First-principles data

We ran hybrid DFT (HSE06) on a (100) slab of orthorhombic CoLa3 [Pnma, orthorhombic] (3.5-Å-thick slab) and found that its vacuum work function is 2.56 eV. When a (110) film of YSc2Cu (about 8 Å thick (on the ordered crystal's own axes)) is calculated with MS0, the vacuum work function is 3.38 eV. When a (11-20) slab of trigonal Pt2LaSrP2 [P-3m1, trigonal] (6.2-Å-thick slab) is calculated with DFT-PBEsol, the vacuum work function is 3.72 eV. We ran HISS on a (100) slab of tetragonal AgPd2Sc2 [P4/mbm, tetragonal] (3.7-Å-thick slab) and found that its vacuum work function is 3.85 eV.